DFT results

substitutional Ni on the Se site in freestanding 1T-PtSe2 monolayer; HSE06 hybrid DFT (remark: depends on the cell's size; a hybrid suits the metal reservoir poorly; a lower bound, as the guest's own compounds aren't counted; not checked against measurements); formation energy at q = 0 under platinum-rich conditions with face-centered cubic nickel as the Ni source 1.04 eV; formation energy at q = 0 under selenium-rich conditions with face-centered cubic nickel as the Ni source 1.81 eV
gas-phase reaction Zn(CH3)2 + HCOOH → Zn(HCOO)(CH3) + CH4; transition-state theory with Eckart tunneling on r2SCAN-D4//ωB97X-D3(BJ) (remark: the same calculation in ωB97M-V missed its lab check on rates); log₁₀ of the second-order rate constant (cm³ molecule⁻¹ s⁻¹) in the infinite-pressure limit at 100 °C -12.7; log₁₀ of the second-order rate constant (cm³ molecule⁻¹ s⁻¹) in the infinite-pressure limit at 200 °C -12.9; log₁₀ of the second-order rate constant (cm³ molecule⁻¹ s⁻¹) in the infinite-pressure limit at 300 °C -13.1; log₁₀ of the second-order rate constant (cm³ molecule⁻¹ s⁻¹) in the infinite-pressure limit at 400 °C -13.2
free-standing (001)-cut membrane of rutile-structured TiO2 (P42/mnm) comprising 10 cationic layers, 2×2 surface unit cell, area 84 Å², HCl adsorbed on both sides, 4 on each; r2SCAN+rVV10 (remark: not checked against measurements; these methods wrongly put other TiO2 phases below rutile); E − E(bulk P42/mnm rutile + free HCl) at 0 K 75.8 meV per cation
gas-phase dissociative electron attachment e⁻ + SbH2Ph → SbH2⁻ + Ph; CCSD(T)//ωB97X-D3(BJ) (remark: not checked against measurements); 0 K thermochemical threshold energy 1.49 eV
monolayer SnSe2 on a polar monolayer of α-In2Se3-type Ga2Se3, 1×1 on 1×1 cells, the polar layer strained to fit, the polar layer's dipole away from SnSe2, which lies on its sixfold side; optB86b-vdW (remark: not checked against measurements); VBO (SnSe2 − polar layer) 0.166 eV; top of the SnSe2 valence band referred to the vacuum level under the polar layer -4.995 eV; energy of the SnSe2 conduction band minimum minus that of the polar layer -0.048 eV; energy of the SnSe2 conduction band bottom minus the vacuum energy under the polar layer -4.265 eV
reaction Ni(Cp)* → Ni* + (Cp)* on Ni/Si-terminated NiSi(111); r2SCAN+rVV10//rev-vdW-DF2 (remark: the same calculation in rev-vdW-DF2 missed its lab check); reaction barrier measured from the adsorbed reactant 1.10 eV
interstitial O2 in amorphous In-Zn-O (In:Zn = 5:1), charge -2, as a peroxide ion, with O bonded to Zn at 2.03 Å, In at 2.20 Å, In at 2.34 Å, and O bonded to In at 2.29 Å, In at 2.51 Å; r2SCAN meta-GGA (remark: a learned potential made the glass; in a larger cell the conduction band may take its electrons); O–O bond length 1.496 Å; maximum harmonic wavenumber ν̃_max of the defect atoms, host held fixed 838 cm-1; Bader charge averaged over those O atoms -0.74 e
gaseous RhCp, name: (cyclopentadienyl)rhodium; CCSD(T)//ωB97X-D3(BJ) (remark: not checked against measurements); vertical IE 6.61 eV; adiabatic ionization energy 6.45 eV; EA_v 0.74 eV; electron affinity E(optimized neutral) − E(optimized anion) 0.76 eV; E(neutral) − E(anion) at the anion's equilibrium geometry 0.80 eV